Calculated properties

r2SCAN predicts that TiSn₅In₂O₂ (I4/mmm, #139) (remark: doubtful: the cell and its end members may not have kept one structure) has a mixing enthalpy with respect to Pm3̄m Ti₃InO and Pm3̄m Sn₃InO of 0.382 meV/atom.